DFT results

When Co in solid solution in hexagonal pentatitanium trisilicide (P6$_{3}$/mcm) (chemical potentials bounded by the elemental phases or spontaneous vacancy formation, competing compounds not considered) is calculated with PBEsol on r2SCAN geometries (remark: the same calculation in r2SCAN missed its lab check), the equilibrium E$_{a}$ for Ti-vacancy-assisted diffusion from the ground-state site, Ti-rich is 6.48 eV and the activation energy for Ti-vacancy-mediated diffusion at equilibrium under Si-rich conditions, referenced to the most stable site is 4.20 eV.